Formula	Space group	System	Functional	Remark	Result
Sr₂TeSe₂	I4/mmm	-	PBE0	-	absorption edge at α = 10 μm⁻¹ 3.168 eV; reflectance at 589 nm 20.98 %; refractive index at a wavelength of 589 nm 2.690; 589 nm extinction coefficient 0.000; refractive index at a wavelength of 193 nm 1.942; 193 nm extinction coefficient 1.626
spinel zinc gallate	Fd-3m	-	GLLB-SC	-	hole effective mass m_h* harmonically averaged over directions 1.543 m_0
Mg₄Sb₂N	I4/mmm	-	PBEsol+D3(BJ)	-	density of states within about 0.2 eV of the Fermi energy 0.407 states/eV per atom
FeNiF6	R-3	at 2 GPa	r²SCAN	-	density of states within about 0.2 eV of the Fermi energy 0.215 states/eV per atom; spin polarization P close to the Fermi level 100 %; max. atomic spin moment m_s 3.976 μB
Ba₆SnO₈	Fm-3m	-	r²SCAN	doubtful	hole effective mass m_h* harmonically averaged over directions 1.116 m_0
AgNi2Sn4	R-3m	-	PET-OMat-S (machine-learned potential)	-	elastic tensor component C44 33.51 GPa; ν_H 0.312; longitudinal sound velocity v_l (polycrystalline) 3.793 km/s; S-wave velocity of the polycrystalline material 1.981 km/s; elastic-constant Debye temperature T_D 241.0 K
RbMg₄Sb₃	P4/mmm	-1% axial strain in the [001] direction	AM05	-	m_e* 0.37 m_0
Si₃GeC₄	Amm2	pressure: 6 GPa	HSE06	-	mean atomic volume 10.8 Å^3/atom